Simulation summary

| compound | space group | case | functional | ionization energy [eV] |
|---|---|---|---|---|
| Y2MgHfO6(10-1) slab | P21/c | outermost layer 2 O, subsurface O, from the bulk band edges | r²SCAN | 6.3 |
| Ca4SbAsO | I4mm | (110) surface, ending in half a plane of Ca over Ca2SbAsO, from the bulk band edges | HSE | 2.8 |
| Mg3BiSb(01-11) slab | P3m1 | outermost layer Sb, subsurface Mg, from the bulk band edges | HSE | 5.1 |
| La4PdO7(20-1) slab | C2/m | outermost layer O, subsurface La, from the bulk band edges | HSE | 5.3 |
| K2Na3SiP3(100) slab | Pnma | outermost layer K, subsurface Na, from the bulk band edges | HSE | 2.8 |
| MgHg2S3(010) slab | Cmc21 | outermost layer S, subsurface MgHg2S2, from the bulk band edges | r²SCAN+rVV10 | 6.2 |
| skutterudite CeRu4P12(110) slab | - | outermost layer a half layer of P, subsurface P, from the bulk band edges | r²SCAN | 5.3 |
| Rb2BiMoO4(PO4) | Ibca | (011) face, outermost layer Rb, subsurface BiO, from the bulk band edges | r²SCAN | 5.5 |